First-principles data

We ran PBEsol (partly with r2SCAN force constants) + T-matrix and Boltzmann transport on phosphorus in an interstitial position (P_i) in beta-Si3N4 (charge state +2, 1 unpaired electron, free-carrier scattering neglected, defect concentration 1×10²⁰ cm⁻³, directionally averaged) (remark: the same calculation in r2SCAN missed its lab check on dopants that give free carriers; the defect's scattering is probably a little low; leaves out scattering by the defect's spin or reorientation; this method makes the pure crystal's conductivity far too high) and found that its defect-induced thermal resistivity at 300 K is 5.6 m K/kW.